First-principles data

| formula | space group | method | result |
|---|---|---|---|
| SrPb4Se5 | Immm | DFT-HSE06 | calculated smallest direct gap 1.35 eV; calculated electronic band gap Eg with SOC included 0.68 eV; calculated spin-orbit-corrected direct band-gap energy 0.68 eV |
| Sc5Ir4Ag | P4/mmm, No. 123 | DFT-r2SCAN | mean Bader basin volume V_Bader of Sc 10.0 Å^3; mean Bader basin volume V_Bader of Ir 24.4 Å^3; mean Bader basin volume V_Bader of Ag 25.1 Å^3 |